Computed values

Formula; System; Theory; Remark; Result
α-quartz SiO2(0001) with 9.7 geminal silanols per nm²; etch step (*O)2SiF(OH) + HF(g) + NH3(g) → (*O)SiF2(OH) + *OH + NH3(g) (HF breaking the Si-O back bond, with NH3 as the proton's relay), 1.44 nm² cell; RPBE//r2SCAN+rVV10; r2SCAN+rVV10 missed its lab check on barriers; "E_a from the initial state of the path 1.73 eV; apparent activation barrier relative to the separated reactants 0.86 eV; reverse activation barrier relative to an intermediate 0.56 eV; E_a,overall (largest rise from any state to a later one, incl. desorption) 1.73 eV"
Ge(111) with a single hydrogen atom chemisorbed on each first-layer germanium atom; "etch step (*Ge)2GeCl2 + HCl(g) → (*Ge)GeCl3 + *GeH (HCl breaking the Ge-Ge back bond; once the site has reacted with 1 HCl), 1.25 nm² surface cell"; HSE06-D3(BJ)//r2SCAN+rVV10; r2SCAN+rVV10 missed its lab check on barriers; "activation barrier relative to the adsorbed reactants 1.96 eV; transition state energy E_TS referenced to the free reactants 1.67 eV; backward activation energy E_a,b 1.61 eV"
Si(100)-(2×1), with one Cl on each dimer atom; "etch step (*Ge)SiCl3 + *Si-Cl → *Ge-*Si + SiCl4(g), where the two that stay were already bonded before the step (SiCl4 leaving, with a neighbour's Cl; once the site has reacted with 2 Cl2; Ge in place of two of the site's Si neighbours), 1.18 nm² cell"; RPBE//r2SCAN+rVV10; "r2SCAN+rVV10 missed its lab check on barriers; includes the strain of a crowded layer"; "E_a (relative to an intermediate) 0.03 eV; backward barrier from the adsorbed product state 1.80 eV; E_a,overall (largest rise from any state to a later one, incl. desorption) 0.03 eV"